Computed values

crystal & functional & remark & result & experimental value \\
\hline
Cr3Si/Si(001) contact, with segregated S & r²SCAN with HSE06 band edges & this method failed its lab check & Schottky barrier height for electrons 0.48 eV; Schottky barrier height for holes 0.64 eV & - \\
InAs(110) covered by Ti3AlC(100) & r²SCAN+rVV10 with HSE06 band edges & this method failed a lab check: a barrier's change between two metals on one substrate & Schottky barrier height for electrons -0.23 eV; Schottky barrier height for holes 0.52 eV & - \\
Ba3P4(010) covered by HfIr3(100) & r²SCAN+rVV10 with HSE06 band edges & this method failed a lab check: a barrier's change between two metals on one substrate & Schottky barrier height for electrons 0.56 eV; Schottky barrier height for holes 0.51 eV & - \\
HfN/α-Ga2O3(0001) contact & r²SCAN with HSE06 band edges & this method failed its lab check & Schottky barrier height for electrons 0.13 eV; Schottky barrier height for holes 4.49 eV & - \\
Ni3B/N-terminated diamond(001) contact & r²SCAN with HSE06 band edges & this method failed its lab check & Schottky barrier height for electrons 2.47 eV; Schottky barrier height for holes 2.82 eV & - \\
InGaN2(100) [wurtzite (11-20)] covered by Ta2AlC(0001) & r²SCAN+rVV10 with HSE06 band edges & this method failed a lab check: a barrier's change between two metals on one substrate & Schottky barrier height for electrons -0.27 eV; Schottky barrier height for holes 1.87 eV & - \\
Nb3Rh/GaP(110) contact & r²SCAN with HSE06 band edges & this method failed its lab check & Schottky barrier height for electrons 1.05 eV; Schottky barrier height for holes 1.18 eV & - \\
Zr/Si(111) contact & r²SCAN with HSE06 band edges & - & Schottky barrier height for electrons 0.36 eV; Schottky barrier height for holes 0.76 eV & Zr on Si: Schottky barrier for electrons = 0.55 eV (n-type, approximate typical value), Schottky barrier for holes = 0.55 eV ((111) face, p-type, polycrystalline contact, photoresponse) \\
Pm-3m ScAl3(111) on P63/mmc AgCoO2(0001) & r²SCAN+rVV10 with HSE06 band edges & this method failed a lab check: a barrier's change between two metals on one substrate & Schottky barrier height for electrons 1.49 eV; Schottky barrier height for holes 1.30 eV & - \\
MgLa/6H-SiC(000-1) contact & r²SCAN with HSE06 band edges & this method failed its lab check & Schottky barrier height for electrons 1.68 eV; Schottky barrier height for holes 1.23 eV & - \\
GaN channel with an a-P0.7Al0.3O2.2 dielectric & r²SCAN with hybrid band edges & a learned potential made the glass; this method failed a lab check: barrier for electrons & ΔE_c (P0.7Al0.3O2.2 relative to GaN) 4.581 eV & - \\
ErSi/InAlP2(001) contact & r²SCAN with HSE06 band edges & this method failed a lab check: a barrier's change between two contacts on one III–V crystal; this method failed a lab check: a barrier's change between two nitrides or other such compounds on Si or Ge; 4f levels left out & Schottky barrier height for electrons 0.68 eV; Schottky barrier height for holes 1.56 eV & - \\
LaSn3/InAlAs2(001) contact & r²SCAN with HSE06 band edges & this method failed its lab check & Schottky barrier height for electrons 0.22 eV; Schottky barrier height for holes 1.14 eV & - \\
W(110) on top of Ca-terminated CaZrO3(010) (orthorhombic perovskite structure) & r²SCAN+rVV10 with HSE06 band edges & - & Schottky barrier height for electrons 1.24 eV & - \\
HfSi2/Si(111) contact, with segregated Ti & r²SCAN with HSE06 band edges & this method failed its lab check & Schottky barrier height for electrons 0.42 eV; Schottky barrier height for holes 0.70 eV & - \\
YAs on β-Ga2O3(100) & r²SCAN with HSE06 band edges & this method failed its lab check & Schottky barrier height for electrons 1.87 eV; Schottky barrier height for holes 2.31 eV & - \\
Sc3CoC4 on AlN(10-10) & r²SCAN with HSE06 band edges & this method failed its lab check & Schottky barrier height for electrons 2.52 eV; Schottky barrier height for holes 3.09 eV & - \\
Zr2Rh/4H-SiC(000-1) contact & r²SCAN with HSE06 band edges & this method failed its lab check & Schottky barrier height for electrons 1.73 eV; Schottky barrier height for holes 1.41 eV & - \\
MoSi2/Si(111) contact, with segregated Ag & r²SCAN with HSE06 band edges & this method failed its lab check & Schottky barrier height for electrons 0.77 eV; Schottky barrier height for holes 0.35 eV & - \\
InSb(111)A covered by YRh2(111) & r²SCAN+rVV10 with HSE06 band edges & this method failed a lab check: a barrier's change between two metals on one substrate & Schottky barrier height for electrons -0.14 eV; Schottky barrier height for holes 0.23 eV & - \\
NbS on Si(111) & r²SCAN with HSE06 band edges & this method failed its lab check & Schottky barrier height for electrons 0.11 eV; Schottky barrier height for holes 1.01 eV & - \\
Mo3S4/3C-SiC(001) contact & r²SCAN with HSE06 band edges & this method failed its lab check & Schottky barrier height for electrons -0.13 eV; Schottky barrier height for holes 2.35 eV & - \\
VN/Si(110) contact & r²SCAN with HSE06 band edges & this method failed its lab check & Schottky barrier height for electrons 0.30 eV; Schottky barrier height for holes 0.82 eV & - \\
ferroelectric orthorhombic HfO2(100) covered by Bi4Se3(0001) & r²SCAN+rVV10 with HSE06 band edges & this method failed a lab check: a barrier's change between two metals on one substrate & Schottky barrier height for electrons 2.04 eV; Schottky barrier height for holes 4.00 eV & - \\
CaSO4(001) covered by TiAl3(101) & r²SCAN+rVV10 with HSE06 band edges & this method failed a lab check: a barrier's change between two metals on one substrate & Schottky barrier height for electrons 2.53 eV; Schottky barrier height for holes 5.69 eV & - \\
LaGe/diamond(001) contact & r²SCAN with HSE06 band edges & this method failed its lab check & Schottky barrier height for electrons 4.61 eV; Schottky barrier height for holes 0.69 eV & - \\
Si channel with an a-Ca0.6La0.4O1.2 dielectric & r²SCAN with hybrid band edges & a learned potential made the glass; this method failed its lab check & ΔE_c (Ca0.6La0.4O1.2 relative to Si) 1.303 eV; ΔE_v (hole barrier) 2.262 eV & - \\
monolayer SnO on ZrSiTe & r²SCAN+rVV10 with HSE06 band edges & this method failed a lab check: a barrier's change between two contacts, against spectra & Schottky barrier height for electrons 2.054 eV; Schottky barrier height for holes 1.935 eV & - \\
La2Hf2O7(110) covered by TbZn(110) & r²SCAN+rVV10 with HSE06 band edges & this method failed a lab check: a barrier's change between two metals on one substrate; 4f levels left out & Schottky barrier height for electrons 1.59 eV; Schottky barrier height for holes 4.31 eV & - \\
SrSi6N8(010) covered by tetragonal MoO2(100) & r²SCAN+rVV10 with HSE06 band edges & this method failed a lab check: a barrier's change between two metals on one substrate & Schottky barrier height for electrons 2.04 eV; Schottky barrier height for holes 2.41 eV & - \\
ScRu/In2AsP(001) contact & r²SCAN with HSE06 band edges & this method failed its lab check & Schottky barrier height for electrons -0.24 eV; Schottky barrier height for holes 0.99 eV & - \\
RuB2/GaN(10-10) contact & r²SCAN with HSE06 band edges & this method failed its lab check & Schottky barrier height for electrons 0.65 eV; Schottky barrier height for holes 2.50 eV & - \\